Simulation summary

The reaction SiH3CH3(g) → SiH2CH3* + H* (dissociative adsorption) at the two atoms of one dimer (bare Si and bare Si) on otherwise Cl-covered Si(001) with a (2×1) reconstruction (2.36 nm² cell) was studied in RPBE//r²SCAN+rVV10 (remark: not checked against measurements), where its ΔE_ads before reaction (negative if bound) equals -0.13 eV and its reaction energy with the separated reactants as the zero of energy, to the product equals -1.67 eV.